Crystal & Symmetry & Theory & Formation enthalpy [eV/atom] & expt. \\
\hline
MgV3O9 & C2/c & r2SCAN+U & -2.3 & - \\
ZnRuO4 & P2/c & DFT-r2SCAN & -1.1 & - \\
Sc2OsPd & Fm-3m & r2SCAN+rVV10 & -0.7 & - \\
Lu2BaO4 & Cmcm, #63 & PBE0 & -3.4 & - \\
LiTl5O8 & F-43m & DFT-HSE06 & -0.7 & - \\
Tl2GeS3 & P-1 & DFT-HSE06 & -0.5 & - \\
Sn4Ni2Co & C2/m, #12 & DFT-r2SCAN & -0.1 & - \\
Tc2Al & I4/mmm & DFT-r2SCAN & -0.5 & - \\
SrSHI & P63mc, #186 & HSE06+D3 & -1.4 & - \\
GaZn2NaSe4 & I-42m, #121 & DFT-r2SCAN & -0.9 & - \\
wurtzite BeO & P63mc & HSEsol & -2.9 & formation enthalpy -599 kJ/mol (298 K) \\
CoNiLiF6 & P42nm, #102 & r2SCAN+U & -2.5 & - \\